crystal & system & theory & remark & result \\
\hline
Al(C2H5)2Cp adsorbed on Al-terminated γ-TiAl(110) & - & rev-vdW-DF2 & this method missed its lab check; some starts fell apart, so it may be short-lived & formation energy (against Al(C2H5)2Cp(g)) -1.20 eV; formation energy relative to Al(s), CH$_{4}$(g) and H$_{2}$(g) 7.43 eV \\
amorphous Ta$_{2}$O$_{5}$ surface with an OH density of 4.7 nm⁻² & reaction O-H* + HfCl4 → O-HfCl3* + HCl at a full inhibitor layer of butanethiol (bound by BuSH + OH* → C4H9S* + H2O; 3.1 per nm²), 1.27 nm² cell, gas at 10 Pa & transition-state theory on ωB97M-V//r²SCAN+rVV10 & not checked against measurements; an unconfirmed saddle; one patch of a glass that a learned potential made; the slab has a lower form; with estimated vibrations & log10 of the net rate per site in s⁻¹ at 150 °C, ignoring competing reactions 1.1; log10 of the net rate per site in s⁻¹ at 250 °C, ignoring competing reactions 3.3; log10 of the net rate per site in s⁻¹ at 350 °C, ignoring competing reactions 4.0 \\
amorphous In-Ga-Zn oxide (In:Ga:Zn = 1:3:2) & Ga atom (neighbours O at 1.84, 1.88, 1.90, 2.09 and 2.10 Å; nearest metal Zn at 3.04 Å; 4.66 Å from the defect) at an O vacancy holding one H (charge 0; as H on metal; the missing O was bonded to 1 In and 2 Ga; nearest metals Ga at 1.6 Å, Ga at 1.9 Å, In at 2.5 Å, Zn at 3.3 Å and In at 3.5 Å) & r2SCAN meta-GGA & a learned potential made the glass; it may ionize in a larger cell; this form is never the stable one in HSE06 & local s spin magnetization inside the PAW sphere 0.005 electrons; atomic p spin population (PAW sphere) 0.004 electrons; d-projected spin population within the atomic PAW sphere 0.001 electrons \\
α-cristobalite SiO2(101) with 4.9 single silanols per nm² & etch step (*NH)2(*O)SiF + HF(g) + HF(g) → (*NH)(*O)SiF2···*NH2 + HF(g) (HF adding across the Si-N back bond, with a second HF as the proton's relay; NH in place of two of the site's O neighbours), 1.63 nm² cell & RPBE//r²SCAN+rVV10 & not checked against measurements; a better way to the gas may need less & ΔE$_{des}$ of the gaseous product 0.36 eV \\